Relaxed structures from a DFT study of these cases:
- C on O's site with added H near the interface of amorphous HfO2 on amorphous InGaZn4O7
- C on O's site near the interface of amorphous HfO2 on amorphous InGaZn4O7

They can include metastable forms and reference structures, such as a clean host or a free molecule. Learned potentials proposed many of the starting structures, and made any amorphous part.

A periodic cell (CGa11HHf40In11O156Zn44, charge +2, net moment 1 μB), relaxed in r2SCAN:
264
Lattice="11 0 0 0 11 0 0 0 26.5684" pbc="T T T"
O 4.382 8.603 0.153
O 10.972 7.067 0.505
O 2.949 6.464 0.65
In 1.498 2.471 0.829
O 6.783 8.949 0.906
O 9.755 9.439 0.933
Zn 7.308 7.081 1.051
Zn 0.193 10.738 1.058
O 6.175 5.52 1.323
Zn 5.931 1.755 1.375
O 1.299 4.434 1.449
Zn 2.836 8.344 1.429
O 5.167 10.95 1.547
In 8.017 10.484 1.555
O 1.835 9.917 1.674
Zn 4.433 6.041 1.941
O 10.885 1.531 2.072
Zn 10.191 7.818 2.109
Zn 3.34 0.023 2.192
O 7.818 1.387 2.348
O 2.662 1.84 2.466
Zn 5.53 9.13 2.474
O 5.48 3.157 2.614
O 8.928 4.083 2.686
Zn 6.951 4.343 2.676
O 8.443 7.204 2.742
Ga 9.313 2.317 2.773
O 4.231 7.805 2.888
Zn 1.508 5.191 3.154
O 3.479 5.409 3.579
O 0.136 6.558 3.582
O 7.073 9.93 3.57
Zn 1.043 1.851 3.689
In 3.77 3.217 3.692
In 9.069 5.679 4.09
O 10.151 9.193 4.148
O 4.036 10.609 4.072
Zn 5.855 0.279 4.311
Zn 8.13 8.524 4.274
O 1.738 3.535 4.399
O 9.931 1.84 4.557
O 7.117 4.892 4.614
Ga 3.644 7.037 4.601
O 2.194 8.379 4.625
Zn 10.261 10.965 4.68
Ga 0.412 7.954 4.761
O 5.054 2.055 5.034
O 1.294 0.318 5.15
Ga 2.773 10.044 5.193
Zn 6.354 3.392 5.448
O 8.294 7.205 5.662
O 5.095 7.417 5.689
O 10.097 4.985 5.811
Zn 1.132 4.766 5.851
Zn 9.609 3.133 6.041
Zn 6.535 6.151 6.08
O 2.5 6.12 6.179
O 6.187 10.846 6.334
Ga 1.197 1.474 6.637
O 0.18 7.754 6.582
Zn 4.696 1.293 6.737
Zn 5.45 8.992 6.73
O 7.793 2.512 6.75
O 0.614 3.171 6.91
O 5.348 4.519 6.855
O 3.334 9.485 6.925
O 9.619 10.967 6.853
Ga 7.623 0.687 7.113
In 9.441 6.506 7.32
O 2.846 1.134 7.371
Zn 2.102 7.716 7.448
C 10.401 0.912 7.502
Zn 3.728 5.32 7.483
Zn 10.459 9.276 7.539
H 9.793 1.767 7.818
O 7.599 5.56 7.964
In 6.54 3.714 8.433
O 6.353 8.398 8.37
O 5.255 2.002 8.457
Ga 2.7 10.517 8.456
O 1.156 9.435 8.6
Zn 0.706 3.947 8.745
O 10.646 5.545 8.732
O 3.408 7.01 8.836
O 9.362 8.326 8.812
O 7.676 0.34 8.862
O 2.665 4.205 8.874
Zn 3.346 2.416 9.201
Ga 0.257 0.963 9.504
Zn 4.655 8.383 9.479
In 6.776 6.514 9.629
O 4.147 10.259 9.63
Zn 5.632 0.674 9.823
O 2.053 0.839 9.797
O 10.766 2.659 9.849
In 7.678 9.396 9.853
O 5.334 4.965 9.989
O 7.351 3.194 10.411
In 3.271 5.58 10.448
In 10.924 8.989 10.418
O 10.082 10.918 10.372
Zn 8.194 1.418 10.527
Ga 10.293 5.957 10.46
O 8.451 6.171 10.895
O 6.064 8.042 10.88
O 4.164 2.072 10.983
O 0.625 7.133 10.955
O 6.869 0.019 11.167
Zn 5.572 3.448 11.375
O 8.948 8.919 11.527
In 3.293 10.982 11.568
Zn 8.423 4.327 11.662
O 10.428 4.604 11.728
Zn 10.786 2.689 11.813
O 1.547 9.785 11.844
O 2.315 4.581 12.049
O 3.721 6.932 12.063
Zn 2.075 7.966 12.179
O 9.087 1.649 12.311
Zn 9.386 10.688 12.286
Zn 2.785 2.665 12.398
Zn 8.306 7.427 12.585
Ga 5.164 7.972 12.627
O 4.693 9.761 12.602
O 1.037 1.817 12.953
Zn 6.348 10.811 13.021
Zn 0.542 5.462 13.108
O 5.128 4.042 13.162
O 3.711 0.982 13.424
O 6.56 7.029 13.419
O 8.169 4.127 13.562
Zn 3.459 5.12 13.622
Zn 1.011 10.9 13.732
O 6.542 1.652 13.809
O 1.388 7.12 13.753
Ga 8.273 2.306 13.913
O 9.571 6.669 13.872
O 10.21 9.982 13.874
Zn 6.468 5.098 13.998
O 7.183 9.586 14.28
O 2.944 3.22 14.392
Zn 10.748 8.133 14.36
O 10.915 4.26 14.621
Zn 4.064 10.279 14.619
Hf 4.801 2.261 14.698
O 4.531 8.204 14.691
O 2.175 9.718 14.83
Hf 1.135 2.702 14.996
O 9.34 1.525 15.188
Hf 9.273 5.265 15.348
O 3.096 5.763 15.431
Hf 2.584 7.719 15.411
Hf 8.754 10.32 15.396
Hf 6.52 7.848 15.544
O 1.005 0.86 15.601
O 7.266 5.897 15.619
O 4.747 0.683 15.999
O 5.099 3.783 16.03
O 8.482 8.338 16.116
O 8.191 3.745 16.206
O 0.66 7.91 16.151
O 7.53 0.469 16.533
O 10.278 9.979 16.617
O 1.825 3.327 16.806
Hf 1.332 10.28 16.881
O 5.37 6.577 17.005
O 5.879 9.111 17.007
Hf 3.375 4.658 17.135
O 9.812 6.013 17.122
Hf 8.73 2.07 17.233
O 2.923 8.799 17.152
Hf 6.6 4.716 17.381
Hf 10.129 8.012 17.485
Hf 5.839 0.078 17.665
O 1.952 0.707 18.087
O 10.235 3.506 18.065
Hf 4.471 7.928 18.188
O 10.157 1.015 18.285
O 7.24 2.873 18.329
O 2.966 6.255 18.319
Hf 0.9 2.308 18.514
O 4.88 4.276 18.493
O 0.38 9.366 18.633
O 7.677 5.819 18.734
O 8.767 8.662 18.919
O 7.486 0.292 18.996
O 4.722 9.885 18.962
O 5.088 1.493 19.201
O 2.307 3.813 19.208
Hf 9.557 5.109 19.186
O 0.249 6.809 19.288
Hf 9.345 10.607 19.566
O 5.622 7.415 19.828
Hf 4.178 3.23 20.081
Hf 1.817 5.67 20.091
Hf 7.193 1.985 20.316
Hf 7.652 7.684 20.287
O 8.632 3.634 20.388
Hf 1.07 8.785 20.39
O 0.613 1.996 20.509
O 2.725 7.559 20.645
O 2.386 10.32 20.575
Hf 4.347 10.971 20.557
O 10.93 4.664 20.742
O 8.967 1.117 20.846
O 8.96 6.393 20.938
O 10.858 10.34 21.042
O 5.886 3.412 21.107
O 3.325 1.675 21.173
O 3.562 4.989 21.194
O 8.328 9.512 21.286
O 6.151 0.514 21.435
Hf 9.996 2.736 21.567
Hf 4.679 7.355 21.668
Hf 1.571 0.734 21.835
O 4.702 9.429 21.877
O 10.948 7.961 22.047
O 6.698 7.964 22.159
O 1.397 5.908 22.312
Hf 10.198 5.884 22.468
O 7.84 2.512 22.68
O 5.727 5.868 22.665
Hf 6.579 10.017 22.703
Hf 9.877 9.855 22.84
O 1.698 3.201 22.922
O 10.822 1.128 22.952
Hf 6.524 4.046 22.973
O 1.587 9.706 22.99
Hf 2.925 4.624 23.127
O 10.283 3.921 23.21
O 8.259 5.459 23.442
O 3.572 7.31 23.367
Hf 1.543 7.687 23.437
O 4.604 3.451 23.625
O 8.265 10.852 23.574
O 2.376 0.967 23.773
O 8.843 8.225 23.76
Hf 7.097 7.055 24.083
O 5.703 0.578 24.251
Hf 0.502 2.459 24.482
O 10.966 6.695 24.455
O 6.041 8.873 24.511
Hf 7.747 1.49 24.641
O 2.474 5.662 24.836
O 10.748 9.679 24.753
Hf 4.049 1.858 24.85
Zn 9.106 4.13 24.898
O 7.153 3.55 24.979
Hf 1.818 10.414 24.968
O 9.527 2.069 25.124
O 5.597 6.111 25.279
O 2.128 8.406 25.276
Hf 3.909 7.159 25.46
O 2.362 2.913 25.552
Hf 9.863 8.058 25.604
O 10.95 4.091 25.732
O 3.633 0.004 25.788
O 8.196 6.978 25.898
O 0.819 0.849 26.077
Hf 5.539 10.169 26.055
O 7.247 0.407 26.346
Zn 5.874 4.381 26.256
O 5.05 2.603 26.401
Hf 1.104 5.592 26.365

A periodic cell (CGa11HHf40In11O156Zn44, charge +2, net moment 1 μB), relaxed in r2SCAN:
264
Lattice="11 0 0 0 11 0 0 0 26.5684" pbc="T T T"
O 4.375 8.604 0.135
O 2.931 6.47 0.648
O 10.953 7.123 0.575
In 1.556 2.483 0.811
O 6.764 8.947 0.926
O 9.718 9.514 0.874
Zn 0.189 10.779 1.016
Zn 7.323 7.087 1.081
O 6.177 5.528 1.326
Zn 5.891 1.803 1.414
O 1.298 4.441 1.427
Zn 2.832 8.36 1.412
In 7.972 10.517 1.538
O 5.182 10.975 1.531
O 1.838 9.943 1.627
Zn 4.421 6.017 1.925
O 10.911 1.577 1.967
Zn 10.153 7.978 2.137
Zn 3.342 0.048 2.151
O 7.805 1.442 2.267
O 2.647 1.856 2.494
Zn 5.517 9.15 2.494
Ga 9.332 2.346 2.646
O 8.928 4.112 2.64
O 5.448 3.208 2.651
Zn 6.953 4.357 2.685
O 8.464 7.189 2.762
O 4.239 7.781 2.87
Zn 1.539 5.135 3.135
O 3.481 5.38 3.588
O 7.091 9.936 3.581
Zn 0.987 1.835 3.712
In 3.745 3.189 3.758
O 0.19 6.376 3.813
O 10.244 9.096 3.924
O 4.075 10.525 4.002
In 9.118 5.645 4.1
Zn 8.155 8.527 4.296
Zn 5.855 0.23 4.384
O 9.944 1.824 4.396
O 1.709 3.503 4.51
O 7.171 4.859 4.639
Ga 3.672 7.013 4.57
O 2.212 8.307 4.625
Zn 10.072 10.896 4.595
Ga 0.416 7.931 4.787
O 1.296 0.214 4.979
O 5.046 2.024 5.032
Ga 2.788 9.991 5.107
Zn 6.349 3.361 5.426
Zn 1.039 4.884 5.724
O 8.371 7.17 5.658
O 5.098 7.369 5.698
Zn 9.456 2.974 5.914
O 10.104 4.819 5.9
Zn 6.575 6.126 6.086
O 2.457 6.099 6.209
O 9.015 10.597 6.193
O 6.048 10.829 6.408
O 0.128 7.869 6.622
Ga 1.126 0.851 6.699
O 7.724 2.437 6.737
Zn 5.434 8.967 6.721
Zn 4.716 1.318 6.767
O 5.366 4.506 6.856
O 3.302 9.483 6.901
Ga 7.671 0.546 7.029
O 0.083 2.385 7.054
In 9.502 6.458 7.319
Zn 9.93 9.398 7.325
O 2.864 1.174 7.36
Zn 3.739 5.314 7.443
Zn 2.084 7.74 7.387
H 10.636 2.253 7.917
O 7.647 5.537 7.946
C 0.505 10.599 8.099
O 6.357 8.34 8.348
In 6.605 3.669 8.394
O 5.268 2.009 8.494
Ga 2.932 10.603 8.457
O 10.684 5.489 8.739
O 1.272 9.53 8.666
O 7.853 0.287 8.819
O 2.668 4.181 8.84
O 3.373 7.014 8.819
O 9.359 8.347 8.839
Zn 0.778 3.948 8.909
Zn 3.405 2.435 9.25
Zn 4.658 8.334 9.466
Ga 0.368 0.832 9.64
In 6.807 6.496 9.601
O 4.282 10.242 9.65
O 10.77 2.549 9.755
Zn 5.653 0.787 9.936
O 2.22 0.857 9.916
In 7.597 9.406 9.864
O 5.36 4.964 9.972
O 7.398 3.169 10.376
In 3.323 5.582 10.434
Zn 8.303 1.387 10.464
Ga 10.29 5.947 10.459
In 10.782 8.995 10.471
O 10.161 10.977 10.679
O 8.462 6.139 10.889
O 0.578 7.165 10.93
O 6.061 8.01 10.868
O 4.271 2.107 11.026
O 6.915 0.052 11.175
Zn 5.641 3.49 11.388
O 8.859 8.921 11.553
In 3.312 10.949 11.6
Zn 8.445 4.279 11.654
O 10.465 4.549 11.673
Zn 10.748 2.616 11.804
O 1.552 9.765 11.851
O 2.339 4.567 11.996
O 3.72 6.945 12.048
Zn 2.05 7.945 12.151
O 9.039 1.697 12.349
Zn 2.809 2.65 12.379
Zn 9.27 10.691 12.405
Zn 8.292 7.396 12.579
Ga 5.165 7.973 12.628
O 4.744 9.77 12.601
O 1.052 1.799 12.922
Zn 6.37 10.839 13.042
Zn 0.524 5.43 13.099
O 5.128 4.062 13.167
O 3.717 0.968 13.438
O 6.562 7.042 13.425
O 8.157 4.15 13.552
Zn 3.439 5.109 13.612
O 1.387 7.083 13.73
Zn 1.007 10.867 13.694
O 6.534 1.67 13.847
O 9.585 6.64 13.836
O 10.203 9.956 13.917
Ga 8.261 2.334 13.964
Zn 6.455 5.115 14.003
O 7.202 9.613 14.305
O 2.93 3.217 14.363
Zn 10.744 8.103 14.363
O 10.899 4.224 14.595
Zn 4.069 10.277 14.634
Hf 4.788 2.269 14.709
O 4.541 8.207 14.68
O 2.179 9.7 14.803
Hf 1.127 2.672 14.979
O 9.351 1.526 15.211
Hf 9.258 5.248 15.32
O 3.09 5.753 15.43
Hf 2.592 7.712 15.384
Hf 8.776 10.303 15.453
O 1.006 0.828 15.579
O 7.262 5.903 15.618
Hf 6.534 7.861 15.552
O 4.737 0.69 16.01
O 5.072 3.787 16.044
O 0.667 7.899 16.134
O 8.498 8.325 16.126
O 8.161 3.727 16.172
O 7.537 0.469 16.559
O 10.292 9.962 16.699
O 1.818 3.308 16.785
Hf 1.346 10.255 16.873
O 5.372 6.595 17.001
O 5.888 9.122 17.02
Hf 3.35 4.664 17.145
O 9.79 5.991 17.079
O 2.951 8.797 17.11
Hf 8.727 2.081 17.243
Hf 6.59 4.731 17.375
Hf 10.178 7.962 17.523
Hf 5.829 0.09 17.671
O 1.933 0.695 18.082
O 10.226 3.502 18.052
Hf 4.47 7.94 18.184
O 10.143 1.016 18.308
O 7.24 2.901 18.332
O 2.953 6.275 18.33
Hf 0.889 2.302 18.506
O 4.873 4.313 18.492
O 0.517 9.251 18.641
O 7.677 5.843 18.722
O 8.805 8.662 18.933
O 7.462 0.309 19.02
O 4.7 9.907 18.969
O 5.09 1.519 19.202
O 2.293 3.837 19.18
Hf 9.558 5.113 19.17
O 0.164 6.681 19.197
Hf 9.304 10.622 19.586
O 5.606 7.423 19.833
Hf 4.173 3.269 20.079
Hf 1.782 5.678 20.086
Hf 7.184 2.018 20.327
Hf 7.646 7.684 20.275
O 8.625 3.645 20.394
O 0.597 2.026 20.503
Hf 1.118 8.88 20.464
Hf 4.363 0.014 20.566
O 2.399 10.397 20.615
O 2.692 7.558 20.676
O 10.908 4.668 20.765
O 8.949 1.138 20.864
O 8.934 6.39 20.944
O 10.835 10.38 21.037
O 5.878 3.449 21.106
O 3.333 1.73 21.158
O 3.507 4.962 21.221
O 8.31 9.526 21.282
O 6.151 0.546 21.453
Hf 9.982 2.759 21.574
Hf 4.674 7.377 21.682
Hf 1.58 0.826 21.859
O 4.715 9.447 21.865
O 10.933 7.95 22.043
O 6.701 7.966 22.155
O 1.366 5.889 22.338
Hf 10.167 5.896 22.472
O 7.82 2.542 22.684
O 5.71 5.89 22.668
Hf 6.6 10.018 22.685
O 1.642 3.116 22.888
Hf 9.897 9.875 22.855
O 10.822 1.128 22.989
Hf 6.494 4.071 22.981
O 1.53 9.691 22.962
Hf 2.85 4.569 23.138
O 10.254 3.934 23.23
O 3.563 7.352 23.377
Hf 1.525 7.672 23.449
O 8.241 5.48 23.456
O 4.574 3.467 23.622
O 8.272 10.88 23.555
O 2.498 0.905 23.724
O 8.835 8.258 23.777
Hf 7.09 7.08 24.098
O 5.69 0.611 24.254
Hf 0.43 2.487 24.519
O 10.949 6.719 24.499
O 6.05 8.902 24.497
Hf 7.726 1.499 24.631
Hf 4.062 1.856 24.848
O 2.434 5.679 24.825
O 10.75 9.7 24.761
Zn 9.064 4.17 24.919
Hf 1.829 10.423 24.94
O 7.121 3.561 24.983
O 9.49 2.099 25.167
O 5.589 6.125 25.279
O 2.117 8.42 25.277
O 2.335 2.935 25.491
Hf 3.892 7.157 25.455
Hf 9.844 8.1 25.631
O 10.912 4.141 25.741
O 3.624 0.025 25.822
O 8.187 6.997 25.909
O 0.833 0.875 26.02
Hf 5.529 10.178 26.054
O 7.247 0.38 26.3
Zn 5.862 4.395 26.267
O 5.013 2.63 26.429
Hf 1.063 5.646 26.374

A periodic cell (CGa11HHf40In11O156Zn44, charge +3), relaxed in r2SCAN:
264
Lattice="11 0 0 0 11 0 0 0 26.5684" pbc="T T T"
O 4.387 8.608 0.14
O 10.984 7.099 0.534
O 2.947 6.486 0.632
In 1.601 2.475 0.782
O 6.803 8.958 0.897
O 9.774 9.479 0.908
Zn 0.234 10.761 1.025
Zn 7.339 7.089 1.056
Zn 5.974 1.749 1.325
O 6.206 5.519 1.319
O 1.35 4.428 1.416
Zn 2.838 8.365 1.4
In 8.033 10.501 1.532
O 5.189 10.948 1.557
O 1.838 9.921 1.74
Zn 4.458 6.063 1.875
O 10.959 1.552 2.02
Zn 10.247 7.904 2.143
Zn 3.373 0.011 2.206
O 7.886 1.384 2.34
O 2.739 1.849 2.424
Zn 5.566 9.15 2.483
O 5.588 3.096 2.645
Zn 7.003 4.338 2.65
Ga 9.383 2.317 2.736
O 8.97 4.079 2.664
O 8.492 7.21 2.729
O 4.278 7.804 2.864
Zn 1.565 5.164 3.131
O 3.55 5.391 3.522
Zn 1.108 1.868 3.638
O 0.196 6.494 3.628
O 7.112 9.933 3.584
In 3.839 3.217 3.65
O 10.274 9.12 4.014
In 9.117 5.669 4.052
O 4.104 10.548 4.089
Zn 8.193 8.531 4.243
Zn 5.903 0.284 4.341
O 1.814 3.519 4.386
O 10.025 1.814 4.503
Ga 3.722 7.007 4.533
Zn 10.389 10.923 4.5
O 7.147 4.907 4.604
O 2.259 8.316 4.654
Ga 0.471 7.902 4.779
O 5.066 2.055 5.044
O 1.421 0.347 5.061
Ga 2.795 10.012 5.167
Zn 6.41 3.376 5.421
O 8.359 7.237 5.655
O 5.101 7.395 5.731
Zn 1.114 4.691 5.817
O 10.097 4.947 5.788
Zn 9.61 3.064 6.027
O 2.541 6.009 6.097
Zn 6.579 6.135 6.067
O 6.088 10.836 6.365
O 9.8 10.758 6.527
Ga 1.184 1.416 6.593
O 0.28 7.772 6.641
Zn 5.682 8.963 6.633
Zn 4.558 1.346 6.71
O 7.828 2.548 6.755
O 0.537 3.093 6.876
O 5.364 4.439 6.856
O 3.076 9.493 6.986
C 10.459 0.595 7.219
Zn 2.282 7.612 7.24
In 9.478 6.447 7.274
Ga 7.187 0.899 7.412
Zn 3.725 5.203 7.415
O 2.811 1.255 7.536
Zn 10.482 9.18 7.67
O 7.591 5.622 7.911
H 9.908 0.917 8.119
O 5.686 1.771 8.302
In 6.597 3.763 8.433
O 6.382 8.43 8.365
Ga 2.694 10.584 8.485
Zn 0.618 3.818 8.714
O 10.583 5.427 8.706
O 0.836 10.243 8.706
O 8.107 0.251 8.801
O 2.596 4.235 8.803
O 3.392 7.024 8.796
O 9.38 8.282 8.921
Zn 3.16 2.511 9.343
Zn 4.647 8.383 9.414
In 6.821 6.568 9.61
O 4.098 10.24 9.652
O 10.799 2.456 9.813
Ga 0.441 0.767 9.903
O 5.378 5.019 9.928
In 7.606 9.457 9.869
Zn 5.449 0.828 10.03
O 2.22 0.959 10.143
O 7.415 3.216 10.368
In 3.298 5.579 10.39
Ga 10.276 5.906 10.416
Zn 8.27 1.422 10.469
In 10.698 8.947 10.625
O 10.066 10.931 10.669
O 4.367 2.26 10.818
O 8.454 6.156 10.899
O 0.574 7.119 10.888
O 6.015 8.05 10.86
O 6.843 0.086 11.111
Zn 5.66 3.6 11.384
O 8.775 8.941 11.615
Zn 8.426 4.306 11.685
O 10.441 4.563 11.693
In 3.24 10.806 11.662
Zn 10.748 2.656 11.829
O 1.471 9.679 11.803
O 2.393 4.492 11.933
O 3.708 6.912 12.046
Zn 2.027 7.864 12.122
O 9.016 1.709 12.353
Zn 2.81 2.612 12.352
Zn 9.215 10.73 12.443
Zn 8.263 7.376 12.605
Ga 5.15 7.947 12.626
O 4.734 9.752 12.651
O 1.015 1.777 12.954
Zn 6.363 10.855 13.019
O 5.115 4.061 13.168
Zn 0.358 5.502 13.157
O 3.769 1.054 13.27
O 6.539 7.022 13.432
O 8.136 4.16 13.573
Zn 3.384 5.094 13.577
O 1.351 7.086 13.727
O 6.535 1.671 13.843
O 9.586 6.637 13.845
Zn 0.945 10.906 13.779
O 10.18 9.965 13.917
Ga 8.254 2.345 13.982
Zn 6.422 5.101 14.05
O 7.191 9.626 14.294
O 2.909 3.203 14.374
Zn 10.718 8.126 14.398
O 10.861 4.225 14.619
Hf 4.782 2.293 14.681
O 4.533 8.189 14.689
Zn 4.096 10.251 14.671
O 2.188 9.715 14.751
Hf 1.108 2.688 14.994
O 9.348 1.528 15.222
Hf 9.23 5.25 15.36
O 3.072 5.756 15.404
Hf 2.576 7.716 15.369
Hf 8.752 10.306 15.469
O 1.012 0.845 15.617
O 7.249 5.911 15.637
Hf 6.515 7.863 15.559
O 4.713 0.681 15.957
O 5.076 3.794 16.023
O 0.664 7.899 16.136
O 8.489 8.327 16.119
O 8.144 3.725 16.182
O 7.512 0.482 16.553
O 10.294 9.961 16.688
O 1.799 3.331 16.795
Hf 1.349 10.268 16.904
O 5.354 6.604 17.001
O 5.874 9.136 17.012
Hf 3.334 4.684 17.132
O 9.777 6 17.102
O 2.948 8.821 17.083
Hf 8.714 2.081 17.257
Hf 6.575 4.735 17.392
Hf 10.179 7.971 17.537
Hf 5.807 0.107 17.666
O 1.934 0.707 18.105
O 10.205 3.505 18.061
Hf 4.452 7.948 18.183
O 10.136 1.013 18.305
O 7.227 2.911 18.341
O 2.939 6.292 18.316
Hf 0.876 2.315 18.511
O 4.852 4.316 18.477
O 0.522 9.259 18.641
O 7.659 5.848 18.729
O 8.799 8.672 18.931
O 7.447 0.319 19.009
O 4.682 9.919 18.958
O 5.077 1.526 19.19
O 2.276 3.85 19.186
Hf 9.541 5.123 19.183
O 0.157 6.695 19.203
Hf 9.289 10.631 19.595
O 5.598 7.439 19.826
Hf 4.158 3.277 20.075
Hf 1.768 5.684 20.094
Hf 7.169 2.025 20.327
Hf 7.636 7.696 20.276
O 8.609 3.656 20.406
O 0.576 2.033 20.5
Hf 1.111 8.887 20.473
Hf 4.351 0.021 20.563
O 2.391 10.404 20.622
O 2.686 7.562 20.677
O 10.894 4.677 20.77
O 8.934 1.149 20.864
O 8.924 6.403 20.943
O 10.82 10.384 21.034
O 3.322 1.74 21.146
O 5.867 3.457 21.1
O 3.5 4.961 21.224
O 8.296 9.54 21.283
O 6.138 0.557 21.454
Hf 9.969 2.767 21.577
Hf 4.669 7.381 21.679
Hf 1.569 0.841 21.856
O 4.714 9.453 21.856
O 10.934 7.944 22.035
O 6.696 7.972 22.156
O 1.367 5.882 22.334
Hf 10.157 5.906 22.476
O 7.811 2.54 22.692
O 5.702 5.896 22.671
Hf 6.591 10.025 22.684
O 1.617 3.092 22.863
Hf 9.897 9.875 22.862
O 10.812 1.121 22.996
Hf 6.486 4.076 22.975
O 1.499 9.689 22.954
Hf 2.832 4.542 23.133
O 10.244 3.936 23.238
O 8.233 5.478 23.448
O 3.568 7.391 23.373
Hf 1.529 7.666 23.44
O 4.57 3.459 23.61
O 8.266 10.871 23.577
O 2.52 0.89 23.704
O 8.846 8.247 23.768
Hf 7.093 7.084 24.092
O 5.696 0.608 24.264
Hf 0.406 2.496 24.516
O 10.954 6.713 24.478
O 6.051 8.906 24.503
Hf 7.723 1.51 24.626
Hf 4.064 1.85 24.837
O 2.449 5.691 24.804
O 10.742 9.71 24.773
Zn 9.052 4.185 24.929
Hf 1.825 10.425 24.918
O 7.114 3.565 24.981
O 9.484 2.094 25.179
O 5.595 6.133 25.283
O 2.117 8.433 25.272
O 2.325 2.953 25.443
Hf 3.903 7.174 25.437
Hf 9.863 8.084 25.624
O 10.9 4.142 25.743
O 3.62 0.022 25.825
O 8.206 6.981 25.896
O 0.847 0.874 26.035
Hf 5.529 10.181 26.061
Zn 5.85 4.394 26.258
O 7.208 0.462 26.362
O 4.982 2.642 26.429
Hf 1.091 5.62 26.361
